Calculated properties

With r2SCAN+rVV10, we obtain for a surface Hf atom (bonded to 5 O, and to N of the adsorbate; 0.8 Å below the adsorbate-free surface's top heavy atom) beside reacted SiH(NMe2)3 (split into C4H13N2Si (on Hf and O) and C2H6N (on Hf)) on clean monoclinic HfO₂(001) slab (coverage 0.95 × 10¹⁴ cm⁻²) (remark: the surface is metastable, as it has a lower form; other products may be lower) a smallest bonded Hf–O distance of 2.02 Å, a distance from Hf to its farthest bonded O neighbor of 2.25 Å and a Hf(surface)-N(adsorbate) bond distance of 2.39 Å.